First-principles data

formula; symmetry; method; calculated bandgap energy [eV]
Ta4Rh; #87; TM; 0.00
CsRbAgBi; Ama2; SCAN; 1.01